Simulation summary

DD-PBE0 predicts that O interstitial in an amorphous Ga-Zn mixed oxide (Ga:Zn = 5:1 by moles of metal) (remark: a learned potential made the glass; not checked against measurements, and a related check on crystals missed) has a spread (1σ) of the 0/-2 defect transition level over sites of 0.18 eV and a standard deviation over sites of the (0/-2) transition level above the valence band maximum of 0.19 eV.
ωB97M-V//ωB97X-D3(BJ) predicts that the gas-phase dissociation MnCp(CO)2(PH3)⁺ → Mn(CO)2(PH3) + Cp⁺ (remark: not checked against measurements; the double hybrid and the other functionals disagree) has an energy of dissociation at 0 K of 6.12 eV.
r2SCAN meta-GGA gives Ge at the Σ9 (114)[1-10] symmetric tilt grain boundary in fcc Rh (most stable site, one solute atom per 1.23 nm²) a nearest Rh neighbor distance of the Ge solute of 2.53 Å, a net atomic charge of the Ge solute (Bader) of 0.49 e and a Voronoi volume of the Ge solute of 13.8 Å3.
PBEsol on HSE06 geometries gives an O vacancy (charge +2; 3.1 Å into the amorphous SiO2 from the interface; nearest its centre are Si at 2.3 Å, O at 2.5 Å and O at 2.6 Å) in a stack of amorphous Al2O3 on amorphous SiO2 (remark: atoms' shifts narrowly missed their lab check; one small model of the interface; atoms move off their sites) a defect-induced initial-state Al 2p CLS of a single atom at 3.7 Å from the centre of the defect of 0.75 eV, a defect-induced initial-state Al 2p CLS of a single atom at 3.9 Å from the centre of the defect of 0.87 eV, a defect-induced initial-state Si 2p CLS of a single atom at 4.0 Å from the centre of the defect of 1.16 eV, a defect-induced initial-state O 1s CLS of a single atom at 4.1 Å from the centre of the defect of 2.64 eV and a defect-induced initial-state Si 2p CLS of a single atom at 4.2 Å from the centre of the defect of 0.66 eV.
r²SCAN + one-dimensional multiphonon theory with HSE06 coupling gives the hydrogen-niobium pair (H_i–Nb_Hf) in m-HfO2 (total magnetic moment 0 μB for q = 0 and 1 μB for q = -1) (remark: from an extrapolated curve; such values missed their lab check badly, and real capture can be far faster) an electron trapping cross-section at 300 K, direct multiphonon mechanism, trap charge 0 before capture of 7.9e-15 cm².
r²SCAN ΔSCF predicts that Mg on Ga's site next to Si on Ga's site in wurtzite GaN in P63mc (charge 0, atom: N with 1 Si at 1.74 Å, 2 Ga at 1.97 to 1.98 Å and 1 Mg at 2.09 Å, 1.7 Å from the defect) (remark: such values missed their lab check) has a ΔEB(N 1s) relative to the perfect crystal of -0.02 eV, an initial-state term of ΔEB(N 1s) (defective minus perfect crystal) of -0.30 eV and a final-state relaxation contribution to the N 1s BE shift from the perfect-lattice value of 0.28 eV.
ωB97M-V/SMD//B3LYP-D4 predicts that germanium–oxygen bond rupture by H2O2 in water, with the oxygen–oxygen bond preserved, for the GeF3–OSi(OH)3 cluster representing germanium silicate (plus 3 explicit H2O, etchant conc. 1 M, proceeding associatively) (remark: this method missed its lab check; counts from a minimum that may not be reached) has a Gibbs free energy barrier at 25 °C (largest rise from the reactants or any preceding minimum, including off-path minima) of 46.8 kJ/mol and a log10 of the Eyring rate constant per bond (s⁻¹) at 25 °C and 1 M etchant of 4.6.
LDA on rescaled PBEsol geometries gives the step along [011] on the (100) surface of Co in Fm-3m (unreconstructed, one layer high, from the vicinal (3 -1 1) surface with terraces 3.7 Å wide) (remark: the same calculation in r2SCAN+rVV10 missed its lab check) an E_step per period along the step of 196 meV and a formation energy per unit length of step edge of 81.0 meV/Å.
DFT (PBEsol) predicts that h-BN-like AlN with 6.25% Zr and 2.08% compensating vacancies on the cation sublattice, constrained to be planar (wz (0001) in-plane lattice, ε∥ = -2%, 1 SQS, Al44Zr3N48) (remark: not checked against measurements) has a cell parameter a of 3.095 Å and a cell length c of 4.557 Å.
r²SCAN with a full core hole gives an O atom (neighbours Ga at 1.90 Å (which has 5 O), Ga at 1.90 Å (5 O), Ga at 1.95 Å (6 O)) in amorphous Ga2O3 (defect-free, quenched sample 8, 1 eV broadening, energy scale calibrated to ZnO's measured peak) (remark: such values missed their lab check; a learned potential made the glass) an O K-edge absorption onset at a cross section of 0.25 Mb of 532.36 eV, an absorption-weighted mean photon energy ⟨E⟩ at the O K edge from 528 to 548 eV of 539.24 eV, an E_peak (O K-edge XAS, peak 1 of 4) of 533.9 eV, an O K-edge NEXAFS peak energy (2nd peak out of 4) of 536.9 eV, a position of the 3rd of 4 oxygen K-edge X-ray absorption peaks of 540.8 eV and an O K-edge XAS peak position (4th of 4 peaks) of 544.8 eV.
scalar-relativistic MP2 predicts that a single gas-phase pair of neutral La and Pb atoms (lowest-lying state found, central collision (b = 0), energy in the centre-of-mass frame) (remark: not checked against measurements; less sure, as one determinant describes the pair poorly) has a r_min at 1000 eV of 0.793 Å.
r2SCAN meta-GGA gives an In atom (bonded to 6 O; 3.34 Å from the defect) at an O vacancy holding one H (charge -1; as H on metal; the missing O was bonded to 2 In and 2 Zn; nearest metals Zn at 1.8 Å, In at 1.8 Å, Zn at 2.3 Å, In at 2.3 Å and Zn at 3.3 Å) in amorphous oxide of In and Zn in the atomic ratio 2:1 (remark: such values missed their lab check, which had only other elements; a learned potential made the glass; the structure isn't a minimum in HSE06; it may ionize in a larger cell; metals trap two of the electrons, and in HSE06 such forms are almost never as stable as charge +1) a ¹¹⁵In quadrupolar coupling constant C_Q of -302 MHz and a quadrupolar asymmetry parameter ηQ of 0.70.